- Tl3CuNb2Se12 (space group P21/c): r2SCANh theoretical lowest direct bandgap 1.77 eV